Computed values

DFT-PBEsol run on In₂Sc₅N₇ (C2/m), +1.6% (010) biaxial strain finished: longest distance from Sc to its first shell of neighbours = 2.306 Å, strain normal to the (010) plane = -0.776 %
DFT-PBEsol run on Sc2GeSi (Amm2), -0.5% biaxial strain in the (001) plane finished: longest distance from Sc to its first shell of neighbours = 2.981 Å, strain normal to the (001) plane = 0.152 %
DFT-PBEsol run on InSc₂Y₃N₆ (P2/m), -0.75% [100] uniaxial strain finished: longest distance from Sc to its first shell of neighbours = 2.348 Å, mean transverse strain = 0.168 %
DFT-PBEsol run on Ti₂ScYO₇ (C2), +2% [100] uniaxial strain finished: longest distance from Sc to its first shell of neighbours = 2.188 Å, mean transverse strain = -0.922 %
DFT (LDA) run on Au₂Sc₃CsTe₆ (C2/m), +1.5% [010] uniaxial strain finished: longest distance from Sc to its first shell of neighbours = 2.955 Å, mean transverse strain = -0.341 %
DFT-r2SCAN run on Ga₄ScYN₆ (Cm), -1.6% (100) biaxial strain finished: longest distance from Sc to its first shell of neighbours = 2.148 Å, strain normal to the (100) plane = 1.596 %
DFT-PBE run on Sc3AlN4 (Pm), -1% biaxial strain in the (010) plane finished: longest distance from Sc to its first shell of neighbours = 2.295 Å, strain normal to the (010) plane = 1.176 %
DFT-PBE run on orthorhombic gadolinium scandate, +1.5% [100] uniaxial strain finished: longest distance from Sc to its first shell of neighbours = 2.143 Å, mean transverse strain = -0.474 %
DFT-PBEsol run on Al₃GaSc₂N₆ (Cm), +0.5% [100] uniaxial strain finished: longest distance from Sc to its first shell of neighbours = 2.249 Å, mean transverse strain = -0.126 %
DFT-PBE run on ScYSi₂O₇ (C2), +1% (001) biaxial strain finished: longest distance from Sc to its first shell of neighbours = 2.161 Å, strain normal to the (001) plane = -1.036 %
DFT-PBEsol run on ScAlO3 (C2/m), +3% biaxial strain in the (001) plane finished: longest distance from Sc to its first shell of neighbours = 2.229 Å, strain normal to the (001) plane = -1.644 %
DFT-PBE run on AlGa₂Sc₃N₆ (Cm), +1.6% (100) biaxial strain finished: longest distance from Sc to its first shell of neighbours = 2.149 Å, strain normal to the (100) plane = -1.077 %
DFT-PBE run on ScGeSbTe₄ (Cmme) finished: longest distance from Sc to its first shell of neighbours = 2.980 Å
DFT-PBE run on Sc₂YN₃ (C2/m), -0.5% (100) biaxial strain finished: longest distance from Sc to its first shell of neighbours = 2.325 Å, strain normal to the (100) plane = 0.225 %
DFT-r2SCAN run on Ti₂Sc₂O₇ (C2/m), -0.75% (010) biaxial strain finished: longest distance from Sc to its first shell of neighbours = 2.172 Å, strain normal to the (010) plane = 0.949 %
DFT-PBE run on InScY₂N₄ (Cm), -1.5% [100] uniaxial strain finished: longest distance from Sc to its first shell of neighbours = 2.378 Å, mean transverse strain = 0.337 %
DFT-PBEsol run on Ta₂ScAlO₈ (P2), +2% [001] uniaxial strain finished: longest distance from Sc to its first shell of neighbours = 2.130 Å, mean transverse strain = -0.573 %
DFT-r2SCAN run on ScTaO₄ (scandium tantalate) (Cmc2₁), under 15 GPa pressure finished: longest distance from Sc to its first shell of neighbours = 2.386 Å, change in volume = -10.35 %
DFT-PBEsol run on ScZrGa2 (Pmmm) finished: longest distance from Sc to its first shell of neighbours = 3.044 Å
DFT-PBEsol run on GaAlSc₂SiO₈ (Cm), +2% (010) biaxial strain finished: longest distance from Sc to its first shell of neighbours = 2.077 Å, strain normal to the (010) plane = -0.995 %
DFT-PBEsol run on Sc7Cl10 (C2/m), -0.5% biaxial strain in the (001) plane finished: longest distance from Sc to its first shell of neighbours = 2.657 Å, strain normal to the (001) plane = 0.344 %
DFT-r2SCAN run on NbScLaNaO₆ (C2/m), +2% [100] uniaxial strain finished: longest distance from Sc to its first shell of neighbours = 2.140 Å, mean transverse strain = -0.428 %
DFT-r2SCAN run on AlSc₂N₃ (Immm), -0.5% (001) biaxial strain finished: longest distance from Sc to its first shell of neighbours = 2.246 Å, strain normal to the (001) plane = 0.215 %
DFT-PBEsol run on AlScYN₃ (Imm2), -2% (010) biaxial strain finished: longest distance from Sc to its first shell of neighbours = 2.358 Å, strain normal to the (010) plane = 1.468 %